Simulation summary

Q: What does r²SCAN+SOC give for the (110) surface of IrPdSi2 in P21/m (8.8 Å film)?
A: The work function is 4.75 eV.

Q: What does TM give for the (10-10) trigonal ZrNb2CN2 surface in P-3m1 (t_film = 10.9 Å) (remark: doubtful: it includes the strain energy of another functional's geometry)?
A: The surface energy is 2.66 J/m².

Q: What does PBEsol give for the (11-20) rhombohedral Sc2N surface in R-3m (t_film = 8.0 Å)?
A: The density of states within about 0.2 eV of the Fermi level is 1.005 states/eV per atom.

Q: What does HSE06 give for a neutral missing Mo atom (v_Mo) in tetragonal Ta6WMo in I4/mmm (32-atom simulation cell)?
A: The density of states within about 0.4 eV of the Fermi level is 0.875 states/eV per atom.

Q: What does r2SCAN give for In substituting for Ge (site 5 of 8) in Sn3Ge8Si3 in Cm (1 in 16)?
A: The lattice constant a is 13.72 Å, the lattice constant b is 4.091 Å, the lattice constant c is 12.47 Å, the mean distance from the doped site to its 4 nearest neighbours is 2.606 Å and the change in volume per atom is 1.441 %.

Q: What does HSE06 give for a Pt dopant on a Co site (Pt_Co) in cubic ZrCo4Au in F-43m (1 out of 16)?
A: The substitution energy is -1.12 eV.

Task: estimate the PBEsol result for Mn2FeCo in I-4m2 (remark: doubtful).
Answer: volume 10.4 Å³ per atom

Q: What does r²SCAN+SOC give for tetragonal Sc2AsSe in P4/mmm?
A: The density of states within about 0.4 eV of the Fermi level is 0.382 states/eV per atom.